Calculated properties

Task: estimate the r2SCAN+rVV10 result for a free-standing (001) film of 6 cation layers cut from polar orthorhombic (Pca21) HfO2 (polar axis c, 1×2 cell, with 2 × (OH⁻ added on the positive face and H⁺ added on the negative face), doped with 2 Lu for Hf and 1 O vacancy per 52 Å² cell, dopants in the middle layers) (remark: not checked against measurements).
Answer: average ECN of Lu 5.8, mean distance from Lu to its bonded neighbours 2.190 angstrom, mean QTAIM charge of Lu 2.11 e, minimum distance between lutetium atoms 3.36 angstrom, separation of the closest Lu–V_O pair 2.00 angstrom and mean per-bond change in bond vector at large distances from the dopants 0.14 angstrom